When a pair made of silicon-site vanadium and carbon-site sulfur in 4H-SiC (P6₃mc) (4H polytype, charge +2, spin 1/2, on the quasi-cubic site of C and the quasi-cubic site of Si, about Cs symmetry, nucleus: C with 4 Si at 1.86 to 1.89 Å, 4.01 Å from the atom with the most spin, mean of 2 alike) is calculated with HSE06, the principal ¹³C hyperfine value (smallest in size) is 5.57 MHz, the principal ¹³C hyperfine value (middle in size) is 5.73 MHz, the principal ¹³C hyperfine value (largest in size) is 8.67 MHz and the core-polarization part of the isotropic ¹³C hyperfine coupling is -0.73 MHz. When a pair made of magnesium at a substitutional site and beryllium at a substitutional site in cubic diamond (C) (charge 0, spin 1, about C3v symmetry, nucleus: C with 4 C at 1.53 to 1.55 Å, 2.38 Å from the atom with the most spin, mean of 3 alike) is calculated with HSE06, the principal ¹³C hyperfine value (smallest in size) is 9.09 MHz, the principal ¹³C hyperfine value (middle in size) is 9.24 MHz, the principal ¹³C hyperfine value (largest in size) is 15.6 MHz and the core-polarization part of the isotropic ¹³C hyperfine coupling is -2.05 MHz.